DFT results

La2Pt9In in Cmmm
functional: r²SCAN
DOS at EF with SOC: 0.54 per eV per atom

ordered Cs0.5Na0.5TlBr4 in I-4
functional: HSE06
computed band gap: 2.6 eV

Dy4B4O11F2 in C2/c
functional: r²SCAN
shear modulus: 72.8 GPa
Young's modulus (Y): 190 GPa
Poisson's ratio: 0.30
mass per unit volume: 7.25 g/cm³
K: 160 GPa
universal anisotropic index: 0.27

CsK2Au3Bi2 in R-3m
functional: r2SCAN+rVV10
magnitude of the K quadrupole coupling constant: 2.82 MHz
highest NQR transition frequency for K: 1.41 MHz
Vzz at the Bi nucleus: 15.7 ×10²¹ V/m²
bismuth electric field gradient (EFG) asymmetry parameter: 0.00
magnitude of the Bi quadrupole coupling constant: 161 MHz
highest NQR transition frequency for Bi: 26.8 MHz